DFT results

Within GGA-PBEsol, the (10-10) surface of In2S (space group P31m) (5.7 Å film) is found to have an EA of 3.7 eV.